First-principles data

hexagonal GaMnTiC [P6̄m2], carbon-site boron, 1 out of 8 / PBEsol / D(E) averaged from about 0.4 eV below to about 0.4 eV above EF: 0.596 states/eV per atom / spin polarization P close to the Fermi level: -17.61 % / net μ_spin per cell: 8.032 μ_B / maximum local spin moment: 1.113 μ_B
orthorhombic Ni₄PtMn₃ [Cmmm] / PBEsol+SOC / D(E) averaged from about 0.4 eV below to about 0.4 eV above EF: 1.053 states/eV per atom / maximum local spin moment: 3.439 μ_B / maximum absolute site-resolved orbital moment m_orb: 0.040 μ_B
orthorhombic Sn₄Ga₃MgSr₂ [C222], tin-site zinc (site 1 of 3), 1 out of 12 / PBEsol / D(E) averaged from about 0.4 eV below to about 0.4 eV above EF: 0.385 states/eV per atom
Ti6TaIn5 [Cmmm] / HSE06 / D(E) averaged from about 0.4 eV below to about 0.4 eV above EF: 0.636 states/eV per atom
hexagonal GaInNb₄B₂ [P6̄m2], indium-site cadmium, 1 out of 4 / optB88-vdW / D(E) averaged from about 0.4 eV below to about 0.4 eV above EF: 0.383 states/eV per atom
Ti8CN4 [P-4m2], Hf substituting for Ti (site 4 of 4), 1 in 16 / SCAN+rVV10 / D(E) averaged from about 0.4 eV below to about 0.4 eV above EF: 0.495 states/eV per atom
tetragonal Rh₃Hf₂Y [P4/mmm], neutral yttrium vacancy, 24-atom simulation cell / PBEsol / D(E) averaged from about 0.4 eV below to about 0.4 eV above EF: 0.638 states/eV per atom
triclinic TiZr₅C₆ [P1̄], carbon-site fluorine (next to 6 Zr), 1 out of 18 / PBEsol (remark: doubtful: it relaxed to a cell whose proportions differ from the given one's by over 8%) / D(E) averaged from about 0.4 eV below to about 0.4 eV above EF: 0.195 states/eV per atom
monoclinic Mo₃TiS₅Se₃ [Cm] / r²SCAN+rVV10 / D(E) averaged from about 0.4 eV below to about 0.4 eV above EF: 0.294 states/eV per atom
WC-type MoP, phosphorus-site fluorine, doped with 12.5% fluorine / HSEsol / D(E) averaged from about 0.4 eV below to about 0.4 eV above EF: 0.279 states/eV per atom
monoclinic W₃Zr₃N₄ [C2], neutral tungsten vacancy (site 1 of 2), 30-atom simulation cell / PBEsol / D(E) averaged from about 0.4 eV below to about 0.4 eV above EF: 0.375 states/eV per atom
CoGa2Al6 [P31m] / AM05 / D(E) averaged from about 0.4 eV below to about 0.4 eV above EF: 0.287 states/eV per atom
tetragonal ZnIr₅Mg₂B₂ [P4/mbm], iridium-site platinum (14-fold site), 1 out of 20 / r2SCAN / D(E) averaged from about 0.4 eV below to about 0.4 eV above EF: 0.313 states/eV per atom
cubic Cr₂CuO₄ [Fd3̄m], neutral hydrogen at an interstitial site, 28-atom simulation cell / r2SCAN / D(E) averaged from about 0.4 eV below to about 0.4 eV above EF: 0.386 states/eV per atom / spin polarization P close to the Fermi level: 99.39 % / net μ_spin per cell: 21 μ_B / maximum local spin moment: 2.496 μ_B
tetragonal Ni₂Mg₃O₆ [I4/mmm] / r2SCAN / D(E) averaged from about 0.4 eV below to about 0.4 eV above EF: 0.207 states/eV per atom / spin polarization P close to the Fermi level: 43.72 % / maximum local spin moment: 0.780 μ_B
cubic GaTi₇N₂ [Fm3̄m], nitrogen-site hydrogen, 1 out of 8 / PBEsol (remark: doubtful: the average over energy may be far from the value at the Fermi level itself, and can even change the other way) / D(E) averaged from about 0.4 eV below to about 0.4 eV above EF: 0.893 states/eV per atom
tetragonal In₂YBa [P4/mmm], barium-site calcium, 1 out of 8 / r2SCAN / D(E) averaged from about 0.4 eV below to about 0.4 eV above EF: 0.604 states/eV per atom
monoclinic Sc₁₂SbAsSe₁₀ [C2/m] / PBEsol / D(E) averaged from about 0.4 eV below to about 0.4 eV above EF: 0.556 states/eV per atom / formation energy referenced to the C2/m phases of Sc₆AsSe₅ and Sc₆SbSe₅: 1.615 meV atom⁻¹
moncheite (PtTe₂), tellurium-site tin, doped with 2.78% tin / PBEsol / D(E) averaged from about 0.4 eV below to about 0.4 eV above EF: 0.365 states/eV per atom
YRh3B2 [P6/mmm], S substituting for B, 1 in 12 / HSE12s / D(E) averaged from about 0.4 eV below to about 0.4 eV above EF: 0.269 states/eV per atom
NiAu4Ag [P4/mmm], neutral He interstitial, 24-atom cell / r²SCAN+rVV10 / D(E) averaged from about 0.4 eV below to about 0.4 eV above EF: 0.555 states/eV per atom
hexagonal InZr₄GeN₂ [P6̄m2], neutral nitrogen vacancy, 32-atom simulation cell / r²SCAN+SOC / D(E) averaged from about 0.4 eV below to about 0.4 eV above EF: 0.478 states/eV per atom
rhombohedral ZnRh₂Ba [R3m] / HSE06 / D(E) averaged from about 0.4 eV below to about 0.4 eV above EF: 0.483 states/eV per atom
triclinic Ni₄Pt₄Fe₅ [P1̄], iron-site gallium (next to 4 Fe, 3 Ni and 5 Pt), 1 out of 10 / r2SCAN / D(E) averaged from about 0.4 eV below to about 0.4 eV above EF: 0.732 states/eV per atom / spin polarization P close to the Fermi level: -63.43 % / net μ_spin per cell: 35.69 μ_B / maximum local spin moment: 3.240 μ_B
tetragonal Co₂CaBP [I4mm], cobalt-site iron, 1 out of 10 / optB88-vdW / D(E) averaged from about 0.4 eV below to about 0.4 eV above EF: 0.458 states/eV per atom
SrZn4Ge3 [P4/mmm], neutral Sr vacancy, 32-atom cell / r²SCAN+SOC / D(E) averaged from about 0.4 eV below to about 0.4 eV above EF: 0.234 states/eV per atom
tetragonal Ga₇Ca₂Ge [P4̄m2], neutral calcium vacancy, 30-atom simulation cell / HSE06 / D(E) averaged from about 0.4 eV below to about 0.4 eV above EF: 0.207 states/eV per atom
monoclinic Zn₅Pd₆Fe [C2/m], neutral helium at an interstitial site, 24-atom simulation cell / r2SCAN / D(E) averaged from about 0.4 eV below to about 0.4 eV above EF: 0.335 states/eV per atom / spin polarization P close to the Fermi level: -29.67 % / net μ_spin per cell: 7.233 μ_B / maximum local spin moment: 3.351 μ_B
tetragonal AlGaRu₄Sc₂ [P4/mmm], gallium-site tin, 1 out of 4 / HSE03 / D(E) averaged from about 0.4 eV below to about 0.4 eV above EF: 0.782 states/eV per atom
CaNiGa6 [P4/mmm], neutral Ga vacancy (5-fold site), 32-atom cell / SG4 / D(E) averaged from about 0.4 eV below to about 0.4 eV above EF: 0.327 states/eV per atom
orthorhombic Co₄Rh₂MoW [Amm2], molybdenum-site iron, 1 out of 4 / PBEsol / D(E) averaged from about 0.4 eV below to about 0.4 eV above EF: 0.902 states/eV per atom / spin polarization P close to the Fermi level: 1.27 % / net μ_spin per cell: 11.66 μ_B / maximum local spin moment: 2.842 μ_B
cubic V₂ZnO₄ [Fd3̄m], vanadium-site copper, 1 out of 8 / BEEF-vdW (remark: not the ground state) / D(E) averaged from about 0.4 eV below to about 0.4 eV above EF: 0.548 states/eV per atom / spin polarization P close to the Fermi level: 93.95 % / net μ_spin per cell: 12 μ_B / maximum local spin moment: 1.751 μ_B